Calculated properties

clean AlN(000-1)-2×2 with Al adatoms, neutral Y atom on Al's site, 1.00 nm² cell / r2SCAN+rVV10 / mean length of the Y atom's bonds to the host (in an adatom's place): 2.19 Å / bond length averaged over all bonds from a second-atomic-layer Y atom to the host lattice: 2.24 Å / average yttrium–host bond distance in the fourth atomic layer: 2.17 Å / average bond length between an Y atom in the sixth atomic layer and its host neighbors: 2.31 Å